Computed values

Compound & Symmetry & System & Method & Remark & Result \\
\hline
manganese cobalt boride (MnCoB) & Fmmm & - & revPBE & - & density of states within about 0.4 eV of the Fermi level 0.892 states/eV per atom; spin polarisation near the Fermi level 2.09 %; largest spin moment on one atom 1.153 μB \\
intermetallic Ti6Ir7Al16 & Fm-3m & zirconium incorporated on the titanium sublattice, 1 in 6 & LAK & - & density of states within about 0.4 eV of the Fermi level 0.437 states/eV per atom \\
NiAs-type SnCu & - & neutral interstitial oxygen atom, 32-atom cell & GGA-PBE & - & density of states within about 0.4 eV of the Fermi level 0.305 states/eV per atom \\
Nb2CN & P3m1 & neutral interstitial hydrogen atom, 36-atom cell & PW91 & - & density of states within about 0.4 eV of the Fermi level 0.570 states/eV per atom \\
LaSb2 (lanthanum diantimonide) & Cmce & - & WC & doubtful & density of states within about 0.4 eV of the Fermi level 0.391 states/eV per atom \\
Ti3CN2 & P-1 & - & r²SCAN & - & density of states within about 0.4 eV of the Fermi level 0.343 states/eV per atom \\
ZrTi4N5 & R-3m & neutral Zr vacancy, 40-atom cell & r²SCAN & - & density of states within about 0.4 eV of the Fermi level 0.365 states/eV per atom \\
Pt2Mo-type VNi2 & - & - & GGA-PBE & - & density of states within about 0.4 eV of the Fermi level 0.813 states/eV per atom \\